First-principles data

HISS gives Al$_{4}$Pt$_{7}$Sn in Cm, #8 (dopants close together) (remark: doubtful: it includes the strain energy of another functional's geometry) an interaction energy of the pair (negative for attraction) of 1.441 eV.
DFT-PBEsol predicts that SnPd7Te8 in P2/m (middle pair) (remark: doubtful) has an interaction energy of the pair (negative for attraction) of -0.068 eV.
DFT-r2SCAN gives AlGa$_{5}$InSb$_{7}$ in Cm, #8 (dopants close together) an interaction energy of the pair (negative for attraction) of -0.022 eV.
HSE03 gives Mn6Al11Tl in Amm2 (middle pair) (remark: not the ground state; doubtful: it includes the strain energy of another functional's geometry) an interaction energy of the pair (negative for attraction) of -0.247 eV.
DFT-HSE06 gives Sn$_{2}$Pb$_{5}$TlS$_{4}$Se$_{4}$ in P-1, #2 (large pair separation) (remark: doubtful: it includes the strain energy of another functional's geometry) an interaction energy of the pair (negative for attraction) of 0.104 eV.
DFT-HSE06 gives Pt$_{16}$Sn$_{2}$W$_{9}$ in C2, #5 (large pair separation) (remark: doubtful: it includes the strain energy of another functional's geometry) an interaction energy of the pair (negative for attraction) of 0.260 eV.
r²SCAN+D4 predicts that Hg3Zn12S3As2Se10 in Cm (middle pair) (remark: doubtful: the reference from which the result counts may be unsound) has an interaction energy of the pair (negative for attraction) of 0.135 eV.
DFT (LDA) gives PbCa$_{10}$Sb$_{5}$ in Amm2, #38 (intermediate pair configuration) (remark: doubtful: it includes the strain energy of another functional's geometry) an interaction energy of the pair (negative for attraction) of -0.018 eV.
DFT-HSE06 gives Th$_{9}$Li$_{18}$As$_{16}$Se$_{2}$ in R3m, #160 (large pair separation) (remark: doubtful: it includes the strain energy of another functional's geometry) an interaction energy of the pair (negative for attraction) of 0.051 eV.
DFT-HSE06 gives Fe4RuSi7 in I4/mmm (close pair) (remark: doubtful: it includes the strain energy of another functional's geometry) an interaction energy of the pair (negative for attraction) of 0.428 eV.
DFT-r2SCAN gives Pd$_{3}$K$_{3}$Rb$_{3}$SiC$_{5}$ in P31m, #157 (intermediate pair configuration) (remark: doubtful) an interaction energy of the pair (negative for attraction) of 0.969 eV.
DFT-PBEsol predicts that Sn$_{2}$Zn$_{2}$Cu$_{4}$SeS$_{7}$ in Cm, #8 (intermediate pair configuration) (remark: doubtful: the reference from which the result counts may be unsound) has an interaction energy of the pair (negative for attraction) of -0.006 eV.
r²SCAN-L gives ordered Hf$_{0.25}$Zr$_{1.75}$S in C2/m, #12 (dopants close together) (remark: doubtful: it includes the strain energy of another functional's geometry) an interaction energy of the pair (negative for attraction) of 0.006 eV.
vdW-DF-C09 gives Zn$_{2}$Cu$_{4}$Si$_{2}$TeSe$_{7}$ in Cc, #9 (intermediate pair configuration) (remark: doubtful: it includes the strain energy of another functional's geometry) an interaction energy of the pair (negative for attraction) of -0.046 eV.
OFR2 predicts that Au$_{16}$Fe$_{2}$Ti$_{9}$ in C2/m, #12 (large pair separation) (remark: doubtful: it includes the strain energy of another functional's geometry) has an interaction energy of the pair (negative for attraction) of 0.268 eV.
PET-OMat-S+D3(BJ) (machine-learned potential) gives LuCa$_{5}$Sr$_{3}$As$_{6}$ in P31m, #157 (intermediate pair configuration) an interaction energy of the pair (negative for attraction) of 0.583 eV.
PET-OMat-S (machine-learned potential) gives Rh$_{10}$Ag$_{2}$Ir$_{3}$Fe in Pmm2, #25 (large pair separation) an interaction energy of the pair (negative for attraction) of 0.282 eV.
BEEF-vdW predicts that Sr4Pt2Cu6PbAs7 in C2 (close pair) (remark: doubtful: it includes the strain energy of another functional's geometry) has an interaction energy of the pair (negative for attraction) of -0.067 eV.
DFT-r2SCAN gives Sn$_{4}$Sc$_{4}$Mg$_{4}$PN$_{11}$ in P1, #1 (intermediate pair configuration) (remark: doubtful: the reference from which the result counts may be unsound) an interaction energy of the pair (negative for attraction) of -0.200 eV.
DFT-r2SCAN gives SnIn$_{6}$P$_{4}$As$_{2}$Sb in C2, #5 (intermediate pair configuration) (remark: doubtful: the reference from which the result counts may be unsound) an interaction energy of the pair (negative for attraction) of -0.025 eV.
optB88-vdW predicts that BiHg$_{7}$O$_{8}$ in Cm, #8 (large pair separation) (remark: doubtful: it includes the strain energy of another functional's geometry) has an interaction energy of the pair (negative for attraction) of -0.415 eV.
DFT-PBEsol predicts that Cd4AlZn7S12 in Cm (close pair) (remark: doubtful: the reference from which the result counts may be unsound) has an interaction energy of the pair (negative for attraction) of 0.207 eV.
DFT-r2SCAN predicts that Ga$_{9}$Au$_{10}$Zn$_{2}$Sb$_{9}$ in Cm, #8 (intermediate pair configuration) (remark: doubtful: the reference from which the result counts may be unsound) has an interaction energy of the pair (negative for attraction) of -0.039 eV.
PET-OMat-S (machine-learned potential) predicts that V$_{7}$ScTa$_{4}$ in Cmm2, #35 (dopants close together) has an interaction energy of the pair (negative for attraction) of -0.297 eV.
WC predicts that Al4GaB7P12 in Cm (close pair) (remark: doubtful: it includes the strain energy of another functional's geometry) has an interaction energy of the pair (negative for attraction) of -0.509 eV.
DFT-r2SCAN gives W$_{2}$Ir$_{2}$PO$_{9}$ in P1, #1 (dopants close together) (remark: doubtful: the cells may differ in a second way, such as a distortion that only some of them made, so their differences needn't come from the stated change) an interaction energy of the pair (negative for attraction) of -1.036 eV.
DFT-PBEsol predicts that In$_{7}$CdP$_{4}$As$_{3}$Sb in P1, #1 (intermediate pair configuration) (remark: doubtful: the cells may differ in a second way, such as a distortion that only some of them made, so their differences needn't come from the stated change) has an interaction energy of the pair (negative for attraction) of 0.068 eV.
HSE06+D3(BJ) gives Mo$_{2}$Ta$_{2}$SSe$_{6}$I in Cm, #8 (intermediate pair configuration) (remark: doubtful: it includes the strain energy of another functional's geometry) an interaction energy of the pair (negative for attraction) of 0.070 eV.
HSE03 predicts that Al$_{19}$MgMo$_{4}$ in C2, #5 (large pair separation) (remark: doubtful: it includes the strain energy of another functional's geometry) has an interaction energy of the pair (negative for attraction) of 0.105 eV.
DFT-HSE06 gives V$_{2}$WO$_{5}$N in Cm, #8 (intermediate pair configuration) (remark: doubtful: it includes the strain energy of another functional's geometry) an interaction energy of the pair (negative for attraction) of -0.531 eV.
DFT-PBEsol gives HgIn$_{7}$P$_{4}$As$_{4}$ in P1, #1 (intermediate pair configuration) (remark: doubtful: the cell, or its vacuum, may be too small for this result) an interaction energy of the pair (negative for attraction) of 0.116 eV.
r²SCAN+rVV10 gives Nb$_{16}$Mg$_{2}$C$_{9}$ in C2/m, #12 (dopants close together) (remark: doubtful) an interaction energy of the pair (negative for attraction) of -0.460 eV.